Simulation summary

Within HSE06-D3//r2SCAN+rVV10, EtSH adsorbed on fluorinated α-Al2O3(0001), with 15.3 bridging F per nm² (coverage 0.73 per nm², intact) (remark: not checked against measurements) is found to have an adsorption energy (negative if bound) of -0.35 eV.

CH3 adsorbed on Mo(110) precovered with 5.3 CH3 per nm² (1.12 nm² cell) was studied in optB88-vdW//rev-vdW-DF2 (remark: the same calculation in rev-vdW-DF2 missed its lab check on clean surfaces), where its adsorption energy (negative if bound) equals -1.95 eV and its change in adsorption energy from the clean surface (positive if weaker) equals 0.63 eV.

CO2 on an unpassivated Ge(100) wafer surface, p(2×2) with buckled dimers (0.78 intact molecules per nm²) was studied in rev-vdW-DF2//r2SCAN+rVV10 (remark: the same calculation in r2SCAN+rVV10 missed its lab check), where its adsorption energy (negative if bound) equals -0.21 eV.

HNEt2 adsorbed on α-cristobalite SiO2(101) with 4.9 single silanols per nm² (0.61 intact molecules per nm²) was studied in HSE06-D3//r2SCAN+rVV10 (remark: the same calculation in r2SCAN+rVV10 missed its lab check; at best metastable, as a reacted form is lower in r2SCAN+rVV10), where its adsorption energy (negative if bound) equals -0.99 eV.